{"compound": "near-interface Al_In plus F in an a-HfO2/a-In2O3 stack", "system": "z = 6.7 Å into amorphous In2O3, with z = 0 at interface 1", "method": "HSE06", "remark": "one site in one model; includes a wider rearrangement of the stack; not checked against measurements", "energy of reaction for passivation, atoms referenced to F2 molecules, Fermi energy at midgap of a-In2O3 (negative = exothermic) [eV]": -2.93, "passivation reaction energy with HF as source and 1/2 H2 as by-product, E_F at mid-gap of amorphous In2O3 (negative if exothermic) [eV]": -0.02}
{"compound": "missing O atom with 2 F atoms added, near the boundary of monoclinic HfO2(001) on amorphous SiO2", "system": "z = 2.0 Å into amorphous SiO2, with z = 0 at interface 1", "method": "r²SCAN", "remark": "one site in one model; not checked against measurements", "passivation reaction energy (negative if exothermic) exchanging atoms with F2 molecules (Fermi level at mid-gap of monoclinic HfO2) [eV]": -8.39, "passivation reaction energy (negative if exothermic) from 2 HF, releasing H2 (Fermi level at mid-gap of monoclinic HfO2) [eV]": -2.76}
{"compound": "an N vacancy with added F near the interface of h-BN on monolayer WSe2", "system": "1.9 Å into the h-BN from interface 1", "method": "HISS", "remark": "one site in one model; includes a wider rearrangement of the stack; its depth differs with its charge; not checked against measurements", "E_pass with F2 molecules, E_F at midgap of monolayer WSe2, negative means exothermic [eV]": -4.55, "passivation reaction energy (negative if exothermic) from HF, releasing 1/2 H2 (Fermi level at mid-gap of monolayer WSe2) [eV]": -1.51}
{"compound": "oxygen vacancy with an added fluorine atom near the interface of amorphous Al2O3 deposited on β-Ga2O3(-201)", "system": "depth 6.0 Å in β-Ga2O3 (from interface 1)", "method": "HSE06", "remark": "one site in one model; not checked against measurements", "passivation reaction energy (negative if exothermic) exchanging atoms with F2 molecules (Fermi level at mid-gap of β-Ga2O3) [eV]": -4.00, "passivation reaction energy (negative if exothermic) from HF, releasing 1/2 H2 (Fermi level at mid-gap of β-Ga2O3) [eV]": -1.10}
{"compound": "(V_O + F) near the interface of monolayer MoS2 with an overlying amorphous SiO2 film", "system": "z = 1.8 Å into amorphous SiO2, with z = 0 at interface 1", "method": "HISS", "remark": "one site in one model; includes a wider rearrangement of the stack; not checked against measurements", "E_pass with F2 molecules, E_F at midgap of monolayer MoS2, negative means exothermic [eV]": -4.87, "passivation reaction energy (negative if exothermic) from HF, releasing 1/2 H2 (Fermi level at mid-gap of monolayer MoS2) [eV]": -1.83}